Simulation summary

Task: estimate the HSE06 result for an indium–iron defect pair (In<sub>Si</sub>–Fe<sub>i</sub>) in silicon (charge +1, spin 2, about Cs symmetry, nucleus: Si with 4 Si at 2.34 to 2.35 Å, 4.83 Å from the atom with the most spin) (remark: the isotropic part lacks core polarization).
Answer: smallest-magnitude principal value of the ²⁹Si hyperfine tensor -2.27 MHz, ²⁹Si hyperfine parameter A<sub>2</sub> (principal values ordered by magnitude) -2.27 MHz and ²⁹Si principal hyperfine coupling constant of largest magnitude -5.12 MHz

Task: estimate the HSE06 result for interstitial cobalt in 4H-silicon carbide (4H polytype, charge 0, spin 1/2, about Cs symmetry, nucleus: Si with 4 C at 1.81 to 1.89 Å, 3.79 Å from the atom with the most spin) (remark: this charge is never the stable one; the isotropic part lacks core polarization).
Answer: smallest-magnitude principal value of the ²⁹Si hyperfine tensor -22.2 MHz, ²⁹Si hyperfine parameter A<sub>2</sub> (principal values ordered by magnitude) -22.3 MHz and ²⁹Si principal hyperfine coupling constant of largest magnitude -28.9 MHz